DFT results

Compound & Functional & Remark & n-type barrier height [eV] & p-type barrier height [eV] \\
\hline
TiSi(110) contact on MoSe$_2$(0001) & r²SCAN+rVV10 with HSE06 band edges & this method failed a lab check: a barrier's change between two metals on one substrate & 0.39 & 1.01 \\